1. (2×1)-reconstructed Ge(100) surface with one Ge–OH and one Ge–H per dimer, all Ge–OH on the same side of the row, Cl atom (in Cl3Hf; bonded to Hf; one of 3 alike) of the adsorbed product of the step O-H* + HfCl4 → O-HfCl3* + HCl, adsorption density 0.78 nm⁻²: r2SCAN ΔSCF on r2SCAN+rVV10 geometries (remark: not checked against measurements; the product may have lower forms) Cl 2p3/2 core-level shift (CLS) from the line of Cl bound to Hf in gas-phase HfCl4 -3.20 eV, Cl 2p3/2 XPS shift due to initial-state effects, relative to Hf-bound Cl in HfCl4 vapor -1.43 eV, Cl 2p3/2 core-level shift minus its initial-state part, relative to Cl bonded to Hf in gas-phase HfCl4 -1.77 eV
2. a-SiO2 with 4.1 F atoms/nm², etch step (*O)2SiF2 + HF(g) + NH3(g) → (*O)SiF3 + *OH + NH3(g) (HF breaking the Si-O back bond, with NH3 as the proton's relay), Si site with initial bond lengths Si-F 1.56, 1.58 Å and Si-O 1.60, 1.61 Å, breaking the 1.61 Å bond, 1.45 nm² cell: HSE06-D3(BJ)//r2SCAN+rVV10 (remark: r2SCAN+rVV10 missed its lab check on barriers; a barrierless path may exist; a higher saddle may lie on the way; one patch of a glass that a learned potential made; one site of one small amorphous model; the saddle covers only a later part of the step; the surface is metastable, as it has a lower form) transition-state energy minus the sum of the isolated reactant energies -0.97 eV